First-principles data

When tetragonal Ru2Si3 is calculated with GGA-PBEsol, the m_e* is 1.36 m0. Experimentally, Ru2Si3 (orthorhombic, Pbcn) has an electron mass of 3.9 m_e (Hall mobility and Seebeck).